DFT results

When the gas-phase reaction Ge(dmae)2 → Ge(dmae) + dmae (dmae: 2-dimethylaminoethoxo) is calculated with PBE0-D3(BJ), the Ge-O distance to the leaving ligand in the reactant is 1.871 Å, the Ge-N distance to the leaving ligand in the reactant is 2.396 Å, the total Wiberg-Mayer bond order to the leaving ligand is 1.00, the Bader charge on the leaving ligand in the reactant is -0.62 e and the electronic dissociation energy to unrelaxed fragments is 421 kJ/mol.